Simulation summary

We ran HSE06 ΔSCF on r2SCAN geometries on Ga at an interstitial site (Gaᵢ) in Si-I (charge +1, atom: Ga with 10 Si at 2.49 to 2.78 Å, part of the defect) (remark: such values missed their lab check, which had only other elements; one k-point can split like atoms by about 0.3 eV) and found that its core-level Ga 2p binding-energy shift (relative to Ga on Si's site at charge -1) is 1.79 eV.
When the gas-phase dissociation SnH2(OMe)2 → SnH(OMe)2 + H is calculated with r2SCAN-D4//ωB97X-D3(BJ) (remark: not checked against measurements), the bond dissociation energy at 0 K is 2.89 eV.
We ran r2SCAN on the (112) APB in cubic BP (F4̄3m) (mean value for two distinct interfaces, periodically repeated every 30 Å) (remark: not checked against measurements) and found that its calculated band gap narrowing is 0.566 eV, its valence band edge relative to the perfect crystal's is 0.214 eV and its conduction band edge relative to the perfect crystal's is -0.352 eV.
When *SiH₂I → *SiH₂ + *I on NiSi₂(111) (Si-terminated) is calculated with RPBE//rev-vdW-DF2 (remark: no saddle, as the path falls straight to the products), the energy of the proposed path's top above the adsorbed reactant is 0.58 eV.